First-principles data

* wurtzite ZnO (P6_3mc, #186), As dopant on an O site (As_O), charge -1, atom: Zn with 3 O at 1.99 Å and 1 As at 2.28 Å, 2.3 Å from the defect: HSE06 ΔSCF on r²SCAN geometries (remark: such values missed their lab check, which had only other elements) Zn 2p core-level binding energy shift from the defect-free crystal -0.70 eV
* one W atom on free-standing monolayer 1H-MoSe2 with one Se vacancy in the upper face, where it lands from above, in a periodic sheet of 80 atoms: HSE06+rVV10 on r²SCAN+rVV10 geometries HOMO level, with the atom-side vacuum level as zero -5.36 eV, absolute LUMO level on the vacuum scale, atom side -4.23 eV
* HCl adsorbed on bare Cu(110), coverage 0.93 per nm², intact: r²SCAN+rVV10 (remark: at best metastable, as a reacted form is lower in r2SCAN+rVV10) Q_Bader(adsorbate), net -0.09 e, change in work function on adsorption (ΔΦ) -0.04 eV
* InGaZnO4 quenched into the amorphous state at 3 K ps⁻¹, O atom (bonded to 3 In and 1 Ga at 1.89 to 2.36 Å), quenched structure 4, no defects: HSE06 on r²SCAN geometries (remark: such values missed their lab check; a learned potential made the glass) electric quadrupole coupling constant C_Q of the O-17 nucleus 1.97 MHz
* beta-Si3N4 (P63/m), C on Si's site next to a vacancy of N, charge -2, spin 1/2, on the N site with 3 Si at a mean 1.74 Å, about C1 symmetry, nucleus: Si with 3 N at 1.80 to 2.03 Å and 1 C at 1.97 Å, 1.97 Å from the atom with the most spin: hybrid DFT (HSE06) site spin magnetisation (Voronoi-cell integration) 0.019 electrons, s-projected spin magnetization within the atom's PAW sphere 0.003 electrons, integrated p spin density inside the atomic PAW sphere -0.005 electrons, atomic d spin population ρd (PAW sphere) 0.005 electrons
* aqueous-phase conversion of [Ru(H2O)6]³⁺ to [Ru(C2H4NO2)(H2O)4]²⁺ by uptake of C2H4NO2⁻ and loss of 2 H2O, ligand, in any protonation state: glycinate: ωB97M-V/C-PCM//B3LYP-D4 with no outer waters (remark: the same calculation in ωB97M-V/SMD missed its lab check) log K for binding at 25 °C 39.0
* Rh (Fm-3m, #225), free-standing (111) slab, 0.88 nm thick,, 4-atomic-layer-thick film: DFT (r2SCAN) (remark: this method missed its lab check on elements' work functions) electron work function 5.12 eV
* bare (111)-oriented iridium surface, surface Ir atom (bonded to H and 9 Ir, and to Si of the adsorbate; 0.2 Å above the adsorbate-free surface's top heavy atom; one of 4 alike) beside reacted Si2H6 (split into H2Si2 (on Ir) and 4 × H (on Ir)), coverage = 0.98/nm2: PBEsol ΔSCF on r²SCAN+rVV10 geometries (remark: its lab check passed, but had no case like this; other products may be lower) Ir 4f7/2 binding energy (referenced to the Fermi level, calibrated to one measured line) 60.70 eV, Ir 4f7/2 CLS relative to the substrate component -0.11 eV
* a-Ta2O5 (4.7 OH/nm²), reaction Ru(acac)2(CO)2 → Ru(acac)(CO)2* + acac* (Ru(acac)2(CO)2 = bis(acetylacetonato)dicarbonylruthenium), surface cell area 1.27 nm²: ωB97M-V//r²SCAN+rVV10 (remark: r2SCAN+rVV10 missed its lab check on barriers; crowded by its periodic images; from a constrained structure, not a true saddle; one patch of a glass that a learned potential made; the slab has a lower form) ΔE‡ (from the adsorbed state) 2.22 eV
* reaction W((CH3)3CN)(N(CH3)2)2* → W((CH3)3CN)(N(CH3)2)* + N(CH3)2* on W(110): optB88-vdW//rev-vdW-DF2 (remark: the same calculation in rev-vdW-DF2 missed its lab check) activation energy (Ea) relative to the adsorbed reactant state 1.04 eV
* clean RuAl(110) surface, surface Al atom (bonded to 6 Ru and 4 Al, and to Cl of the adsorbate; level with the adsorbate-free surface's top heavy atom) beside reacted BCl3 (split into BCl2 (on Ru) and Cl (on Al and Ru)), coverage = 1.00/nm2: RPBE ΔSCF on r²SCAN+rVV10 geometries (remark: its lab check passed, but had no case like this; its calibration, in a metal, may not carry over; other products may be lower) Al 2p3/2 binding energy (referenced to the Fermi level, calibrated to one measured line) 72.61 eV
* dissociative attachment process e + MgI(NH2) → I⁻ + Mg(NH2) in the gas phase: ωB97M-V//ωB97X-D3(BJ) (remark: not checked against measurements) 0 K thermochemical threshold energy 0.60 eV
* amorphous mixed oxide of indium, gallium and zinc in the atomic proportions 1:3:2, Ga atom (neighbours O at 1.83, 1.84, 1.85 and 1.89 Å; nearest metal Ga at 3.12 Å; 6.7 Å from the defect) at an O vacancy holding one H (charge 0; as H on metal; the missing O was bonded to 1 In, 1 Ga and 2 Zn; nearest metals Ga at 1.6 Å, Zn at 1.9 Å, In at 2.6 Å, Zn at 2.6 Å and Zn at 3.6 Å): HSE06 on r²SCAN geometries (remark: a learned potential made the glass; it may ionize in a larger cell; this form is never the stable one in HSE06) s-projected atomic spin population (PAW sphere) 0.002 electrons, p component of the local spin magnetization in the PAW sphere 0.002 electrons, nd↑ − nd↓ in the atom's PAW sphere 0.000 electrons
* clean germanium (001) surface with a 2×1 reconstruction, reaction GeCl2(g) → GeCl2* (addition to dangling bonds; the Ge atom bridges the two sites) at neighbouring atoms of two dimers in one row (bare Ge and bare Ge), 2.56 nm² supercell: r²SCAN+rVV10 (remark: this method missed its lab check on barriers; no saddle was found; the barrier from the intact adsorbed state is unknown) Ea (relative to the path's starting point) 0.00 eV
* pseudomorphic In0.5Ga0.5P layer on a GaAs(001) substrate, model's 16 P atoms bonded to three Ga and one In in the In0.5Ga0.5P in a stack: PBEsol on HSE06 geometries (remark: atoms' shifts narrowly missed their lab check; one small model of the interface; the alloy is an ordered stand-in) mean initial-state P 2p binding energy shift relative to the average in the In0.5Ga0.5P interior 0.09 eV, minimum P 2p binding-energy shift in the initial-state approximation, referenced to the mean line inside the In0.5Ga0.5P 0.09 eV, maximum initial-state P 2p binding energy with the mean line inside the In0.5Ga0.5P taken as zero 0.09 eV
* amorphous mixed oxide of indium, gallium and zinc in the atomic proportions 4:1:1, O atom (bonded to 2 In and 1 Ga at 1.81 to 2.28 Å), quenched structure 2, no defects: LAK on r²SCAN geometries (remark: such values missed their lab check; a learned potential made the glass) electric quadrupole coupling constant C_Q of the O-17 nucleus 4.35 MHz
* polar orthorhombic (Pca21) Hf0.5Zr0.5O2 with Al on 6.25% of the cation sites and W on 3.12% of the cation sites, stress-free, one quasi-random Zr15Hf14Al2WO64 cell, single domain, axis 1 the long one and 3 along the polarization as counted from fluorite: DFT (r2SCAN) (remark: not checked against measurements) e33 -2.01 C m⁻², e31 -3.08 C m⁻², e32 -1.92 C m⁻², e15 -0.55 C m⁻², e24 0.76 C m⁻²
* zincblende InP, Ti in an interstitial position (Ti_i): DD-RSH-CAM (remark: a lower state may be missing; this method missed its lab check on levels) zero-phonon energy for electron capture at a centre of charge +3 1.10 eV, Franck–Condon relaxation energy on electron trapping by the +3 charge state 0.21 eV, average phonon energy for electron capture in charge state +3 35 meV, HR factor S, lower limit (e⁻ capture, charge state +3) 6.0, classical energy barrier to non-radiative electron capture by the defect in charge state +3 0.93 eV, Eem (radiative e⁻ capture, initial charge +3) 0.89 eV
* isolated neutral Ne–Zn diatomic system, lowest electronic state located, positive if the negative end points away from Zn: scalar-relativistic r²SCAN μ(R = 2.8 Å) -0.39 D, μ(R = 3 Å) -0.25 D
* first intermediate in the aqueous cleavage of the Si-Si bond of SiH(SiH3)(OH)-SiH3 (a cluster model of silicon) by water, 3 further explicit waters, in pure water, associative path; at this point: adduct: B3LYP-D4/C-PCM silicon–silicon separation along the bond to the leaving group 2.359 angstrom
* gaseous [ZnHBr]2: PBE0-D3(BJ) central-atom-to-ligand Zn-H distance 1.524 angstrom, central-atom-to-ligand Zn-Br distance 2.442 angstrom, IAO partial charge of the central Zn atom 1.16 e, atoms-in-molecules (AIM) charge of the central Zn atom 0.87 e, r(M···M) between the two central atoms 3.315 angstrom
* missing O atom near the interface of amorphous Al2O3 with amorphous SiO2, 4.5 Å from interface 2 in a-SiO2, coordinated by 2 Si: hybrid DFT (HSE06) (remark: one site in one model) net spin magnetic moment in charge state +1 1 μ_B, closest Si–Si distance across the vacancy at charge +1 4.53 angstrom, largest Hirshfeld-projected spin on any one atom, an Si atom, charge state +1 0.68 μ_B
* pristine monoclinic HfO2(-111), one impact of a neutral 25 eV Cl atom, incidence ⊥ surface, O 0.80 Å off the incident axis at depth 1.2 Å, Hf 1.59 Å off it at depth 1.2 Å, slab T = 0 K, depth from the top host atom (+ below, − above): r²SCAN molecular dynamics (remark: one trajectory, not a mean) projectile kinetic energy Ek at time 31.2 fs 7.26 eV, projectile kinetic energy Ek at time 40.4 fs 4.49 eV, projectile kinetic energy Ek at time 90.2 fs 0.80 eV, projectile kinetic energy Ek at time 116.6 fs 1.21 eV, projectile kinetic energy Ek at time 140.2 fs 1.22 eV, projectile kinetic energy Ek at time 203.8 fs 0.51 eV
* dissociative attachment process e + SnH2F → F⁻ + SnH2 in the gas phase: CCSD(T)//ωB97X-D3(BJ) (remark: not checked against measurements) 0 K thermochemical threshold energy 0.51 eV